otherwise uncovered (110) surface of InP, reaction Cl* + H* → HCl(g) (recombinative desorption) at two bonded surface atoms (In-Cl and P-H), 1.47 nm² cell; ωB97M-V//r²SCAN+rVV10 (remark: not checked against measurements); ΔE to the non-interacting products (reaction energy) 1.56 eV; reaction energy, final state = products on the surface before desorption 1.19 eV; product desorption energy 0.37 eV
monoclinic ZrO₂(1̄11) surface, hydroxylated to 2.3 terminal OH nm⁻² and 2.3 bridging OH nm⁻², with 2.3 H₂O nm⁻², reaction O-H* + AlMe2(OiPr) → O-AlMe(OiPr)* + CH4 (first ligand exchange), 1.33 nm² cell; ωB97M-V//r²SCAN+rVV10 (remark: not checked against measurements); reaction energy with both reactants and products at infinite separation -4.00 eV; energy change from the separated reactants to the separated products, at the energetically preferred site found -4.12 eV; product-complex energy relative to the separated reactants (products adsorbed, not yet desorbed) -4.28 eV; product desorption energy 0.27 eV